Simulation summary

formula	symmetry	functional	result
YPdAl4	Cmcm, #63	r2SCAN	N_4d(E_F) of Y in states/(eV·Y atom) 0.56; N_4d(E_F) of Pd in states/(eV·Pd atom) 0.12; N_3p(E_F) of Al in states/(eV·Al atom) 0.22
Cs4La3PaS8	R-3m, #166	r2SCAN+rVV10	N_5d(E_F) of La in states/(eV·La atom) 0.87; N_4f(E_F) of La in states/(eV·La atom) 0.065; N_6d(E_F) of Pa in states/(eV·Pa atom) 0.65; N_5f(E_F) of Pa in states/(eV·Pa atom) 2.67; N_3p(E_F) of S in states/(eV·S atom) 0.047
TiTa3N4	Pm-3m, #221	r2SCAN	N_3d(E_F) of Ti in states/(eV·Ti atom) 0.92; N_5d(E_F) of Ta in states/(eV·Ta atom) 0.59; N_2p(E_F) of N in states/(eV·N atom) 0.12
CaLa2Au3	Cmmm, #65	r2SCAN	N_3d(E_F) of Ca in states/(eV·Ca atom) 0.47; N_5d(E_F) of La in states/(eV·La atom) 0.99; N_4f(E_F) of La in states/(eV·La atom) 0.14; N_5d(E_F) of Au in states/(eV·Au atom) 0.091
Ti2NbGe	P4/mmm, #123	r2SCAN	N_3d(E_F) of Ti in states/(eV·Ti atom) 0.95; N_4d(E_F) of Nb in states/(eV·Nb atom) 0.68; N_4s(E_F) of Ge in states/(eV·Ge atom) 0.012; N_4p(E_F) of Ge in states/(eV·Ge atom) 0.25
MnCoRuGe	F-43m, #216	r2SCAN	N_3d(E_F) of Mn in states/(eV·Mn atom) 0.34; N_3d(E_F) of Co in states/(eV·Co atom) 0.33; N_4d(E_F) of Ru in states/(eV·Ru atom) 0.45; N_4s(E_F) of Ge in states/(eV·Ge atom) 0.018; N_4p(E_F) of Ge in states/(eV·Ge atom) 0.14
CuNiInF6	P-31c	r2SCAN+U	N_3d(E_F) of Cu in states/(eV·Cu atom) 1.09; N_3d(E_F) of Ni in states/(eV·Ni atom) 0.008; N_5s(E_F) of In in states/(eV·In atom) 0.007; N_5p(E_F) of In in states/(eV·In atom) 0.003; N_2p(E_F) of F in states/(eV·F atom) 0.010
BaCu2Au3	P6/mmm	r2SCAN	N_5d(E_F) of Ba in states/(eV·Ba atom) 0.76; N_3d(E_F) of Cu in states/(eV·Cu atom) 0.099; N_5d(E_F) of Au in states/(eV·Au atom) 0.13
CrMnRuSi	F-43m, #216	r2SCAN	N_3d(E_F) of Cr in states/(eV·Cr atom) 0.68; N_3d(E_F) of Mn in states/(eV·Mn atom) 0.31; N_4d(E_F) of Ru in states/(eV·Ru atom) 0.79; N_3p(E_F) of Si in states/(eV·Si atom) 0.12
Sc2Ir3Si	P63/mmc, #194	r2SCAN	N_3d(E_F) of Sc in states/(eV·Sc atom) 0.39; N_5d(E_F) of Ir in states/(eV·Ir atom) 0.45; N_3p(E_F) of Si in states/(eV·Si atom) 0.30
Pt5AgGe	P4/mmm, #123	r2SCAN	N_5d(E_F) of Pt in states/(eV·Pt atom) 0.69; N_4d(E_F) of Ag in states/(eV·Ag atom) 0.21; N_4s(E_F) of Ge in states/(eV·Ge atom) 0.069; N_4p(E_F) of Ge in states/(eV·Ge atom) 0.31
Hf2TiNi2Pd2As4	Pm	r2SCAN	N_5d(E_F) of Hf in states/(eV·Hf atom) 0.12; N_3d(E_F) of Ti in states/(eV·Ti atom) 0.30; N_3d(E_F) of Ni in states/(eV·Ni atom) 0.13; N_4d(E_F) of Pd in states/(eV·Pd atom) 0.048; N_4s(E_F) of As in states/(eV·As atom) 0.003; N_4p(E_F) of As in states/(eV·As atom) 0.057
Nb14WRh	Cmmm, #65	r2SCAN	N_4d(E_F) of Nb in states/(eV·Nb atom) 0.87; N_5d(E_F) of W in states/(eV·W atom) 0.49; N_4d(E_F) of Rh in states/(eV·Rh atom) 0.34
Ca3PdN	Pmma	r2SCAN	N_3d(E_F) of Ca in states/(eV·Ca atom) 0.19; N_4d(E_F) of Pd in states/(eV·Pd atom) 0.096; N_2p(E_F) of N in states/(eV·N atom) 0.10
SrZn3Ge2	C2/m, #12	r2SCAN	N_4d(E_F) of Sr in states/(eV·Sr atom) 0.14; N_3d(E_F) of Zn in states/(eV·Zn atom) 0.007; N_4s(E_F) of Ge in states/(eV·Ge atom) 0.037; N_4p(E_F) of Ge in states/(eV·Ge atom) 0.22
Cr2V4S9	C2/c, #15	r2SCAN	N_3d(E_F) of Cr in states/(eV·Cr atom) 0.15; N_3d(E_F) of V in states/(eV·V atom) 0.90; N_3p(E_F) of S in states/(eV·S atom) 0.21